Al (space group Fm$\bar{3}$m), point defect I$_{i}$, ground-state configuration, I kicks out Al and occupies its site, 13 Al neighbours, host Al off lattice sites, I supplied by HI with H$_2$ evolved by r2SCAN+rVV10 on rescaled r2SCAN geometries (remark: not checked against measurements; the small cell strains the interstitial, raising its energy) -> solution energy (without zero-point energy) 6.39 eV, solution energy (with zero-point energy from r2SCAN) 6.40 eV
product complex of the gas-phase ligand exchange Mo(N(CH3)2)4 + AlCl3 → Mo(N(CH3)2)3Cl + Al(N(CH3)2)Cl2, singlet spin state by ωB97X-V (remark: spin-contaminated) -> N-Al distance (additional bond between the two reactants) 1.90 Å, N-Al Mayer bond order (additional bond between the two reactants) 0.70, total Hirshfeld charge on the first reactant's atoms 0.36 e, magnitude of the net spin population on the first reactant's atoms 0.01
reaction TaH3(cyclo[CCHCHCHCH])(Cp)* → TaH3(Cp)* + cyclo[CCHCHCHCH]* on N-terminated ε-TaN(10-11) by rev-vdW-DF2 (remark: this method missed its lab check; an adsorbate's ring lies on the surface, and has nearly left its metal; the saddle has no imaginary mode on a rigid slab; the barrier may be too low, as DFT didn't follow the whole path) -> activation barrier from the adsorbed reactant 1.31 eV
3C-SiC (space group F-43m), Cu on Si's site, net spin 3 μB at charge 0 and 2 μB at charge -1 by DD-r2SCAN + one-dimensional multiphonon theory with HSE06 coupling (remark: the spin is unsure; the carrier changes its orbital on the way; from an extrapolated curve; other routes probably dominate; such values missed their lab check badly, and real capture can be far faster) -> direct multiphonon capture cross-section at 300 K (electron capture at charge 0) 2.9e-19 cm², direct multiphonon capture cross-section at 300 K (hole capture at charge -1) 2.1e-21 cm²